Calculated properties

## an extra Br atom in amorphous WN, in one cell, at the most stable site, with nearby atoms W 2.62, W 2.65, N 2.77, N 2.97, W 2.99, W 3.03, W 3.06, W 3.10, W 3.26, W 3.27 Å away
r²SCAN results
remark: a most stable site has a host atom moved to another place, and a lower one may have been missed; a learned potential made the glass
lowest of the three Br vibrational frequencies with host atoms fixed: 100 cm⁻¹
second-highest of the three vibrational frequencies of Br in the frozen host: 164 cm⁻¹
bromine vibrational wavenumber in the fixed host (highest of three modes): 189 cm⁻¹